When gaseous InFI2 (name: fluorodiiodoindium) is calculated with binary-encounter-Bethe (BEB) theory on G0W0 levels//ωB97X-D3(BJ) (remark: not checked against measurements), the electron energy at the ionization cross section maximum is 66 eV.

We ran HSE06 ΔSCF on r2SCAN+rVV10 geometries on a C atom (bonded to 3 H and C; C-C 1.49 Å) of intact adsorbed acetylacetone (enol) on bare diamond(100), with symmetric dimers (2×1) (coverage 0.99 per nm²) (remark: at best metastable, as a reacted form is lower) and found that its C 1s binding energy (referenced to the vacuum level of the adsorbate-free surface, calibrated to one measured line) is 290.37 eV and its C 1s CLS relative to the substrate component is -0.63 eV.

When F(O)–Sr(Zr) in monoclinic ZrO₂ (P2₁/c) (charge 0, spin 1/2, on the O site with 3 Zr at a mean 2.09 Å, about C1 symmetry, nucleus: O with 2 Zr at 2.05 to 2.12 Å, 1 O at 2.09 Å and 1 Sr at 2.38 Å, with the most spin) is calculated with r2SCAN on HSE06 geometries (remark: this charge is never the stable one), the C_Q(¹⁷O) is -8.35 MHz and the Voronoi spin population of the atom is 0.529 electrons.

When the reaction Ti(C6H6)2* → Ti(cyclo[CCHCHCHCHCH])(C6H6)* + H* on Si-terminated C54-TiSi2(111) precovered with 8.8 Cl per nm² (1.82 nm² cell) is calculated with harmonic transition-state theory on r2SCAN+rVV10//rev-vdW-DF2 (remark: the same calculation in rev-vdW-DF2 missed its lab check on clean surfaces' barriers; the layer has a lower arrangement that the search missed; the barrier may be far too high, as the path may not begin at the reactant's lowest pose; the surface itself rearranges; the layer rearranges into a higher form than its reference, and a lower one may exist; may include a further rebuilding of the surface; any barrier to entering the layer is left out; only an estimate, as no saddle converged; may be too fast, as any rise to the separated fragments isn't counted), the log10 of the reactive sticking coefficient at 300 °C, neglecting site blocking by the layer is -0.4.